Simulation summary

DFT-r2SCAN run on Ga-Zn-O in the amorphous phase (Ga:Zn at. ratio 2:1), Ga atom (neighbours O at 1.83, 1.83, 1.87 and 1.87 Å; nearest metal Ga at 2.94 Å; 2.49 Å from the defect) at an O vacancy holding two H (charge +1; as two H on metals; the missing O was bonded to 2 Ga and 2 Zn; nearest metals Ga at 2.2 Å, Zn at 2.4 Å, Ga at 2.4 Å, Zn at 2.6 Å and Ga at 3.6 Å) (remark: a learned potential made the glass; this method's Ga and In couplings were 30 to 70% too small in two measured radicals; the isotropic part lacks core polarization; this form is never the stable one in HSE06) finished: ⁶⁹Ga Fermi-contact hyperfine constant = -29.4 MHz, gallium-69 principal hyperfine value of least magnitude = -28.7 MHz, gallium-69 principal hyperfine parameter A of intermediate magnitude = -29.4 MHz, principal ⁶⁹Ga HFCC (largest in magnitude) = -29.9 MHz
HSE06 on r2SCAN geometries run on Ga-Zn-O in the amorphous phase (Ga:Zn at. ratio 5:1), Ga atom (neighbours O at 1.84, 1.85, 1.90 and 2.28 Å; nearest metal Ga at 2.96 Å; 2.5 Å from the defect) with the most spin in its sphere at an O vacancy (charge +1; the missing O was bonded to 2 Ga and 1 Zn; nearest metals Ga at 1.7 Å, Ga at 2.5 Å, Zn at 2.8 Å, Ga at 3.4 Å and Ga at 3.6 Å) (remark: not checked against measurements; a learned potential made the glass; it may ionize in a larger cell; this method's Ga and In couplings were 30 to 70% too small in two measured radicals; the isotropic part lacks core polarization; this form is never the stable one in HSE06) finished: ⁶⁹Ga Fermi-contact hyperfine constant = 1729 MHz, gallium-69 principal hyperfine value of least magnitude = 1686 MHz, gallium-69 principal hyperfine parameter A of intermediate magnitude = 1687 MHz, principal ⁶⁹Ga HFCC (largest in magnitude) = 1813 MHz
HSE06 on r2SCAN geometries run on amorphous InGaZnO4 of low density (5.24 g/cm³), Ga atom (neighbours O at 1.82, 1.82 and 1.87 Å; nearest metal Ga at 2.77 Å; 1.57 Å from the defect) with the most spin in its sphere at an O vacancy (charge +1; the missing O was bonded to 2 Ga and 1 Zn; nearest metals Ga at 1.6 Å, Ga at 1.8 Å, Zn at 2.0 Å, Zn at 3.1 Å and Ga at 3.7 Å) (remark: not checked against measurements; a learned potential made the glass; this method's Ga and In couplings were 30 to 70% too small in two measured radicals; the isotropic part lacks core polarization; this form is never the stable one in HSE06) finished: ⁶⁹Ga Fermi-contact hyperfine constant = 907 MHz, gallium-69 principal hyperfine value of least magnitude = 840 MHz, gallium-69 principal hyperfine parameter A of intermediate magnitude = 845 MHz, principal ⁶⁹Ga HFCC (largest in magnitude) = 1037 MHz
HSE06 on r2SCAN geometries run on a-Ga2O3, Ga atom (neighbours O at 1.90, 1.92, 1.95 and 2.02 Å; nearest metal Ga at 2.69 Å; 1.82 Å from the defect) with the most spin in its sphere at an O vacancy holding one H (charge 0; as H on metal; the missing O was bonded to 3 Ga; nearest metals Ga at 1.8 Å, Ga at 2.0 Å, Ga at 2.1 Å, Ga at 3.2 Å and Ga at 3.4 Å) (remark: not checked against measurements; a learned potential made the glass; this method's Ga and In couplings were 30 to 70% too small in two measured radicals; the isotropic part lacks core polarization; this form is never the stable one in HSE06) finished: ⁶⁹Ga Fermi-contact hyperfine constant = 2077 MHz, gallium-69 principal hyperfine value of least magnitude = 2009 MHz, gallium-69 principal hyperfine parameter A of intermediate magnitude = 2012 MHz, principal ⁶⁹Ga HFCC (largest in magnitude) = 2208 MHz
DFT-r2SCAN run on amorphous In-Ga oxide (In:Ga = 1:5), metal with the most spin at an O vacancy (charge +1) (remark: not checked against measurements; a learned potential made the glass; this method's Ga and In couplings were 30 to 70% too small in two measured radicals; the isotropic part lacks core polarization; such forms are almost never the stable ones; some sites may ionize in a larger cell; some sites aren't minima in HSE06) finished: isotropic ⁶⁹Ga hyperfine coupling (mean over 21 sites where that is Ga) = 2085 MHz, isotropic ⁶⁹Ga hyperfine coupling (lowest of 21 sites where that is Ga) = 1089 MHz, isotropic ⁶⁹Ga hyperfine coupling (highest of 21 sites where that is Ga) = 3987 MHz, scatter (1σ) of the isotropic ⁶⁹Ga hyperfine coupling (over 21 sites where that is Ga) = 805 MHz, isotropic ⁶⁹Ga hyperfine coupling (mean over the 18 sites where it's bonded to 3 O) = 2158 MHz, isotropic ⁶⁹Ga hyperfine coupling (mean over the 3 sites where it's bonded to 4 O) = 1645 MHz
DFT-r2SCAN run on amorphous multicomponent oxide with In, Ga and Zn cations in a mole ratio of 1:3:2, Ga atom (neighbours O at 1.83, 1.84, 1.85 and 1.87 Å; nearest metal Ga at 3.04 Å; 4.5 Å from the defect) at an O vacancy (charge +1; the missing O was bonded to 2 In and 1 Ga; nearest metals In at 1.6 Å, In at 2.3 Å, Ga at 2.8 Å, Zn at 3.3 Å and Ga at 3.4 Å) (remark: not checked against measurements; a learned potential made the glass; this method's Ga and In couplings were 30 to 70% too small in two measured radicals; the isotropic part lacks core polarization; this form is never the stable one in HSE06) finished: ⁶⁹Ga Fermi-contact hyperfine constant = 53.1 MHz, gallium-69 principal hyperfine value of least magnitude = 50.7 MHz, gallium-69 principal hyperfine parameter A of intermediate magnitude = 50.9 MHz, principal ⁶⁹Ga HFCC (largest in magnitude) = 57.6 MHz
HSE06 on r2SCAN geometries run on amorphous In-Ga oxide (In:Ga = 1:2), Ga atom (neighbours O at 1.84, 1.87, 1.88 and 1.89 Å; nearest metal In at 2.95 Å; 4.27 Å from the defect) at an O vacancy (charge +1; the missing O was bonded to 1 In and 2 Ga; nearest metals Ga at 1.5 Å, Ga at 1.9 Å, In at 2.4 Å, Ga at 3.5 Å and Ga at 3.5 Å) (remark: not checked against measurements; a learned potential made the glass; this method's Ga and In couplings were 30 to 70% too small in two measured radicals; the isotropic part lacks core polarization; this form is never the stable one in HSE06) finished: ⁶⁹Ga Fermi-contact hyperfine constant = 119 MHz, gallium-69 principal hyperfine value of least magnitude = 114 MHz, gallium-69 principal hyperfine parameter A of intermediate magnitude = 114 MHz, principal ⁶⁹Ga HFCC (largest in magnitude) = 129 MHz
DFT-r2SCAN run on amorphous multicomponent oxide with In, Ga and Zn cations in a mole ratio of 1:4:1, Ga atom (neighbours O at 1.84, 1.85, 1.88 and 1.89 Å; nearest metal Ga at 3.14 Å; 4.55 Å from the defect) at an O vacancy (charge +1; the missing O was bonded to 1 In and 1 Ga; nearest metals Ga at 1.9 Å, In at 1.9 Å, Ga at 2.7 Å, Zn at 3.0 Å and Ga at 3.6 Å) (remark: not checked against measurements; a learned potential made the glass; this method's Ga and In couplings were 30 to 70% too small in two measured radicals; the isotropic part lacks core polarization; this form is never the stable one in HSE06) finished: ⁶⁹Ga Fermi-contact hyperfine constant = 45.4 MHz, gallium-69 principal hyperfine value of least magnitude = 43.3 MHz, gallium-69 principal hyperfine parameter A of intermediate magnitude = 43.5 MHz, principal ⁶⁹Ga HFCC (largest in magnitude) = 49.5 MHz
LAK on r2SCAN geometries run on Ga-Zn-O in the amorphous phase (Ga:Zn at. ratio 1:1), Ga atom (neighbours O at 1.86, 1.88 and 1.94 Å; nearest metal Zn at 2.77 Å; 3.88 Å from the defect) with the most spin in its sphere at an O vacancy holding one H (charge 0; as H on metal; the missing O was bonded to 1 Ga and 3 Zn; nearest metals Zn at 2.0 Å, Zn at 2.0 Å, Ga at 2.0 Å, Zn at 2.1 Å and Zn at 3.6 Å) (remark: not checked against measurements; a learned potential made the glass; the isotropic part lacks core polarization; this form is never the stable one in HSE06) finished: ⁶⁹Ga Fermi-contact hyperfine constant = 2000 MHz, gallium-69 principal hyperfine value of least magnitude = 1931 MHz, gallium-69 principal hyperfine parameter A of intermediate magnitude = 1935 MHz, principal ⁶⁹Ga HFCC (largest in magnitude) = 2133 MHz
HSE06 on r2SCAN geometries run on amorphous multicomponent oxide with In, Ga and Zn cations in a mole ratio of 1:2:1, Ga atom (neighbours O at 1.80, 1.90, 1.92, 2.02 and 2.20 Å; H at 2.19 Å; nearest metal In at 2.99 Å; 2.19 Å from the defect) at interstitial H (charge 0; as H on metal; nearest metals Zn at 1.8 Å, Ga at 2.2 Å, In at 3.2 Å, In at 3.3 Å and Ga at 3.3 Å) (remark: a learned potential made the glass; the structure isn't a minimum in HSE06; this method's Ga and In couplings were 30 to 70% too small in two measured radicals; the isotropic part lacks core polarization; this form is never the stable one in HSE06) finished: ⁶⁹Ga Fermi-contact hyperfine constant = -108 MHz, gallium-69 principal hyperfine value of least magnitude = -99.0 MHz, gallium-69 principal hyperfine parameter A of intermediate magnitude = -111 MHz, principal ⁶⁹Ga HFCC (largest in magnitude) = -114 MHz